First-principles data

DD-PBE0 on HSE06 geometries gives Ta incorporated on the Ti sublattice in rutile titanium(IV) oxide (charge 0, spin 1/2, about C2v symmetry, nucleus: Ti with 6 O at 2.00 to 2.03 Å, with the most spin) (remark: the defect's images may have set the spin's place) a spin density integrated over the atom's Voronoi cell of 0.580 electrons.
HSE06 predicts that a pair made of N incorporated on the P sublattice and a H interstitial defect in zinc-blende indium monophosphide (charge 0, spin 1/2, about C3v symmetry, nucleus: P with 4 In at 2.56 to 2.59 Å, 4.92 Å from the atom with the most spin, mean of 6 alike) has a spin density integrated over the atom's Voronoi cell of 0.006 electrons and a PAW-sphere p spin population of the atom of 0.002 electrons.
DD-PBE0 on HSE06 geometries predicts that a pair made of an Al substitutional and an Au substitutional in diamond cubic elemental silicon (Fd-3m) (charge 0, spin 1, about C3v symmetry, nucleus: Si with 3 Si at 2.34 to 2.36 Å and 1 Au at 2.42 Å, 2.42 Å from the atom with the most spin, mean of 3 alike) (remark: the ground state is unsure) has a spin density integrated over the atom's Voronoi cell of 0.220 electrons.
r²SCAN on HSE06 geometries predicts that Al on Hf's site next to La on Zr's site in HfZrO4 (Pc) (polar orthorhombic phase, Hf and Zr in alternate (001) planes, charge -1, spin 1/2, about C1 symmetry, nucleus: Hf with 7 O at 2.02 to 2.35 Å, 3.65 Å from the atom with the most spin) (remark: this charge is never the stable one) has a spin density integrated over the atom's Voronoi cell of -0.002 electrons.
DD-PBE0 on HSE06 geometries gives O on P's site next to a vacancy of Ga in zinc-blende GaP (F-43m) (charge 0, spin 1, about C3v symmetry, nucleus: Ga with 4 P at 2.36 to 2.37 Å, 4.65 Å from the atom with the most spin, mean of 3 alike) a spin density integrated over the atom's Voronoi cell of -0.001 electrons.
r²SCAN on HSE06 geometries gives a pair made of Ge incorporated on the La sublattice and N incorporated on the O sublattice in hexagonal lanthanum sesquioxide (P-3m1) (charge +1, spin 1/2, on the O site with 4 La at a mean 2.39 Å, about C1 symmetry, nucleus: La with 6 O at 2.36 to 2.69 Å and 1 N at 2.73 Å, 2.73 Å from the atom with the most spin) (remark: this charge is never the stable one) a spin density integrated over the atom's Voronoi cell of 0.014 electrons.
HSE06 predicts that a pair made of La incorporated on the Hf sublattice and a vacant O site in ferroelectric orthorhombic hafnium(IV) oxide (charge 0, spin 1/2, on the O site with 3 Hf at a mean 2.10 Å, about C1 symmetry, nucleus: Hf with 6 O at 2.03 to 2.21 Å, 3.57 Å from the atom with the most spin) (remark: the electron may be partly the host's own) has a spin density integrated over the atom's Voronoi cell of 0.168 electrons, a local s-channel spin population (PAW-sphere projection) of 0.002 electrons, a PAW-sphere p spin population of the atom of 0.006 electrons and a d-projected spin magnetization within the atom's PAW sphere of 0.066 electrons.
DD-PBE0 on HSE06 geometries gives Ir incorporated on the Ga sublattice in zinc-blende gallium monoarsenide (F-43m) (charge +1, spin 1/2, about C3v symmetry, nucleus: As with 1 Ir at 2.40 Å and 3 Ga at 2.48 Å, 2.4 Å from the atom with the most spin) (remark: sensitive to the k-mesh) a spin density integrated over the atom's Voronoi cell of 0.148 electrons.
HSE06 predicts that Be incorporated on the C sublattice in 4H-carborundum (4H polytype, charge -1, spin 1/2, on the quasi-cubic site of C, about Cs symmetry, nucleus: Si with 3 C at 1.90 to 1.91 Å and 1 Be at 1.97 Å, 1.97 Å from the atom with the most spin, mean of 2 alike) has a spin density integrated over the atom's Voronoi cell of 0.005 electrons, a local s-channel spin population (PAW-sphere projection) of -0.003 electrons, a PAW-sphere p spin population of the atom of -0.006 electrons and a d-projected spin magnetization within the atom's PAW sphere of 0.005 electrons.
r²SCAN on HSE06 geometries gives S on O's site in monoclinic ZrO2 (P21/c) (charge +3, spin 1/2, on the O site with 3 Zr at a mean 2.09 Å, about C1 symmetry, nucleus: S with 1 O at 1.64 Å and 4 Zr at 2.52 to 3.09 Å, part of the defect and with the most spin) (remark: this charge is never the stable one) a spin density integrated over the atom's Voronoi cell of 0.509 electrons.
r²SCAN on HSE06 geometries gives a pair made of the O self-interstitial and the O self-interstitial in cubic yttrium sesquioxide (charge -1, spin 1/2, about C1 symmetry, nucleus: Y with 7 O at 2.22 to 2.47 Å, 2.31 Å from the atom with the most spin) (remark: this charge is never the stable one) a spin density integrated over the atom's Voronoi cell of 0.009 electrons.
HSE06 predicts that a pair made of Ti incorporated on the Ga sublattice and Zn incorporated on the Ga sublattice in monoclinic gallium sesquioxide (charge +1, spin 1/2, on the Ga site with 4 O at a mean 1.84 Å and the Ga site with 6 O at a mean 2.00 Å, about C1 symmetry, nucleus: Ti with 6 O at 1.81 to 2.14 Å, part of the defect, 4.65 Å from the atom with the most spin) has a spin density integrated over the atom's Voronoi cell of 0.000 electrons.
r²SCAN on HSE06 geometries gives a pair made of a Be substitutional and an O substitutional in cubic diamond (carbon) (charge +1, spin 1/2, about Cs symmetry, nucleus: C with 4 C at 1.53 to 1.55 Å, 2.42 Å from the atom with the most spin) a spin density integrated over the atom's Voronoi cell of 0.033 electrons.
r²SCAN on HSE06 geometries gives a pair made of an In substitutional and a S substitutional in germanium-I (at the measured lattice, charge 0, spin 1/2, about C3v symmetry, nucleus: Ge with 4 Ge at 2.45 Å, 7.93 Å from the atom with the most spin, mean of 6 alike) (remark: the cell is far too small for this state; sensitive to the k-mesh) a spin density integrated over the atom's Voronoi cell of 0.009 electrons.
DD-PBE0 on HSE06 geometries gives Y on Ge's site next to a vacancy of O in α-quartz GeO2 (P3121) (charge 0, spin 1/2, about C1 symmetry, nucleus: Y with 6 O at 2.07 to 3.01 Å, part of the defect, 3.47 Å from the atom with the most spin) (remark: this charge is never the stable one) a spin density integrated over the atom's Voronoi cell of 0.002 electrons.
r²SCAN on HSE06 geometries predicts that a pair made of F incorporated on the O sublattice and Y incorporated on the Hf sublattice in HfSiO4 (hafnium(IV) silicate) (I41/amd) (charge +1, spin 1/2, about Cs symmetry, nucleus: Hf with 8 O at 2.04 to 2.27 Å, 2.27 Å from the atom with the most spin) has a spin density integrated over the atom's Voronoi cell of -0.007 electrons.
r²SCAN on HSE06 geometries predicts that Ru on Ga's site in wurtzite GaN (P63mc) (charge -1, spin 2, about Cs symmetry, nucleus: Ru with 4 N at 2.13 to 2.16 Å, part of the defect and with the most spin) (remark: the ground state is unsure) has a spin density integrated over the atom's Voronoi cell of 2.950 electrons.
HSE06 gives Y incorporated on the Sn sublattice in rutile tin(IV) oxide (P42/mnm) (charge 0, spin 1/2, about Cs symmetry, nucleus: Sn with 6 O at 1.99 to 2.14 Å, 2.14 Å from the atom with the most spin) a spin density integrated over the atom's Voronoi cell of -0.006 electrons, a local s-channel spin population (PAW-sphere projection) of -0.003 electrons, a PAW-sphere p spin population of the atom of -0.007 electrons, a d-projected spin magnetization within the atom's PAW sphere of -0.003 electrons and a f-projected spin magnetization within the atom's PAW sphere of 0.001 electrons.
PBEsol on HSE06 geometries predicts that N on O's site next to N on O's site in ZrSiO4 (I41/amd) (charge +1, spin 1/2, about C1 symmetry, nucleus: Si with 3 O at 1.60 to 1.61 Å and 1 N at 1.78 Å, 1.78 Å from the atom with the most spin) (remark: a lower, rearranged state exists) has a spin density integrated over the atom's Voronoi cell of 0.012 electrons.
HSE06 gives a pair made of C incorporated on the Si sublattice and a Na interstitial defect in α-quartz silicon(IV) oxide (P3221) (charge 0, spin 1/2, about C1 symmetry, nucleus: Si with 4 O at 1.61 to 1.62 Å, 2.9 Å from the atom with the most spin) a spin density integrated over the atom's Voronoi cell of 0.019 electrons, a local s-channel spin population (PAW-sphere projection) of 0.005 electrons, a PAW-sphere p spin population of the atom of 0.008 electrons and a d-projected spin magnetization within the atom's PAW sphere of 0.004 electrons.
HSE06 predicts that Ir incorporated on the Si sublattice in beta-trisilicon tetranitride (charge -1, spin 1, about Cs symmetry, nucleus: Si with 4 N at 1.66 to 1.76 Å, 2.98 Å from the atom with the most spin, mean of 2 alike) (remark: the ground state is unsure) has a spin density integrated over the atom's Voronoi cell of 0.024 electrons, a local s-channel spin population (PAW-sphere projection) of 0.002 electrons, a PAW-sphere p spin population of the atom of 0.003 electrons and a d-projected spin magnetization within the atom's PAW sphere of 0.008 electrons.